DFT results

## splitting of CCHCHCO* into co-products CHCHC* and CO* on the (10-11) face of ruthenium
rev-vdW-DF2 results
remark: this method missed its lab check
activation barrier relative to the adsorbed reactant: 0.79 eV